Formula; Space group; observed; Functional; Result
triclinic indium selenide InSe₃; P1; -; r2SCAN+rVV10; "ρ_calc 5.04 g/cc; E_hull (compound itself excluded from the hull) 62 meV atom⁻¹; atomisation energy per atom 3.03 eV/atom"
orthorhombic Bi₄O₄Se₃; Amm2; -; r2SCAN+rVV10; "ρ_calc 8.78 g/cc; E_hull (compound itself excluded from the hull) 55 meV atom⁻¹; atomisation energy per atom 3.66 eV/atom"
orthorhombic CuPdSbS₃; P2₁2₁2₁; -; r2SCAN+rVV10; "ρ_calc 5.48 g/cc; E_hull (compound itself excluded from the hull) -27 meV atom⁻¹; atomisation energy per atom 3.85 eV/atom"
BaPd2SbAs; I4/mmm; -; DFT (r2SCAN); "ρ_calc 7.88 g/cc; E_hull (compound itself excluded from the hull) 1 meV atom⁻¹; atomisation energy per atom 3.99 eV/atom; density of states at the Fermi level 0.39 per eV per atom"
monoclinic lutetium rhenium oxide Lu₅Re₂O₁₂; C2/m; -; DFT (r2SCAN); "ρ_calc 10.08 g/cc; E_hull (compound itself excluded from the hull) -26 meV atom⁻¹; atomisation energy per atom 6.88 eV/atom"
LiHgVO4; Cmcm; -; r2SCAN+rVV10; "ρ_calc 5.99 g/cc; E_hull (compound itself excluded from the hull) 33 meV atom⁻¹; atomisation energy per atom 4.61 eV/atom"
orthorhombic calcium rhodium oxide CaRhO₄; Pbcn; -; DFT (r2SCAN); "ρ_calc 4.27 g/cc; atomisation energy per atom 4.63 eV/atom"
cubic lead cadmium oxide PbCd₆O₈; Fm-3m; -; DFT (r2SCAN); "ρ_calc 8.02 g/cc; E_hull (compound itself excluded from the hull) 27 meV atom⁻¹; atomisation energy per atom 3.32 eV/atom"
Na2Ni3O6; C2/m; -; r2SCAN+U; "ρ_calc 4.63 g/cc; E_hull (compound itself excluded from the hull) 1 meV atom⁻¹"
C40 vanadium disilicide; -; density 4.71 g/cm³ (CrSi2 type, X-ray density); DFT (r2SCAN); "ρ_calc 4.75 g/cc; E_hull (compound itself excluded from the hull) -115 meV atom⁻¹; atomisation energy per atom 5.13 eV/atom; density of states at the Fermi level 0.52 per eV per atom"
rhombohedral lithium zirconium sulfide LiZrS₂; R-3m; -; r2SCAN+rVV10; "ρ_calc 3.86 g/cc; E_hull (compound itself excluded from the hull) 19 meV atom⁻¹; atomisation energy per atom 5.21 eV/atom; density of states at the Fermi level 0.34 per eV per atom"
Bi2InSe4; R-3m; -; r2SCAN+rVV10; "ρ_calc 7.27 g/cc; E_hull (compound itself excluded from the hull) 65 meV atom⁻¹; atomisation energy per atom 3.09 eV/atom; density of states at the Fermi level 0.85 per eV per atom"
tetragonal magnesium beryllium tin phosphide MgBeSn₂P₄; I-4; -; r2SCAN+rVV10; "ρ_calc 3.70 g/cc; E_hull (compound itself excluded from the hull) 27 meV atom⁻¹; atomisation energy per atom 3.68 eV/atom"
hexagonal LuZnSn intermetallic; P6₃/mmc; -; DFT (r2SCAN); "ρ_calc 9.05 g/cc; E_hull (compound itself excluded from the hull) -42 meV atom⁻¹; atomisation energy per atom 3.57 eV/atom; density of states at the Fermi level 0.15 per eV per atom"
rhombohedral Bi₂GeTe₄; R-3m; density 7.512 g/cm³ (trigonal, X-ray density); r2SCAN+rVV10; "ρ_calc 7.31 g/cc; E_hull (compound itself excluded from the hull) 22 meV atom⁻¹; atomisation energy per atom 2.93 eV/atom"
Gd2NiP2; P63/mmc; -; DFT (r2SCAN); "ρ_calc 7.36 g/cc; E_hull (compound itself excluded from the hull) 21 meV atom⁻¹; atomisation energy per atom 5.37 eV/atom; density of states at the Fermi level 0.29 per eV per atom"
tetragonal strontium praseodymium cobalt oxide SrPrCoO₄; I4mm; -; DFT (r2SCAN); "ρ_calc 6.67 g/cc; E_hull (compound itself excluded from the hull) -25 meV atom⁻¹"
cubic double perovskite barium zinc tungstate; -; -; DFT (r2SCAN); "ρ_calc 7.67 g/cc; E_hull (compound itself excluded from the hull) -17 meV atom⁻¹; atomisation energy per atom 5.76 eV/atom"
hexagonal yttrium manganese germanide YMn₆Ge₆; P6/mmm; -; DFT (r2SCAN); "ρ_calc 7.49 g/cc; E_hull (compound itself excluded from the hull) 36 meV atom⁻¹; atomisation energy per atom 3.88 eV/atom; density of states at the Fermi level 0.26 per eV per atom"
Sc4Se3S2; C2/m; -; r2SCAN+rVV10; "ρ_calc 4.18 g/cc; E_hull (compound itself excluded from the hull) 40 meV atom⁻¹; atomisation energy per atom 5.50 eV/atom; density of states at the Fermi level 0.41 per eV per atom"
SnTe; Pnma; SnTe (Fm-3m): density 6.15 g/cm³ (solid at the melting point); rev-vdW-DF2; "ρ_calc 6.37 g/cc; E_hull (compound itself excluded from the hull) 28 meV atom⁻¹"
orthorhombic manganese cobalt germanide Mn₂CoGe; Imm2; -; DFT (r2SCAN); "ρ_calc 7.65 g/cc; E_hull (compound itself excluded from the hull) 92 meV atom⁻¹; atomisation energy per atom 3.90 eV/atom; density of states at the Fermi level 0.56 per eV per atom"
CrB-type niobium monoboride; Cmcm; density 7.5 g/cm³; DFT (r2SCAN); "ρ_calc 7.54 g/cc; E_hull (compound itself excluded from the hull) -49 meV atom⁻¹; atomisation energy per atom 7.16 eV/atom; density of states at the Fermi level 0.23 per eV per atom"
Sr2Sc2(B2O5)(BO3)2; P-1; -; DFT (r2SCAN); "ρ_calc 3.65 g/cc; E_hull (compound itself excluded from the hull) 0 meV atom⁻¹; atomisation energy per atom 6.73 eV/atom"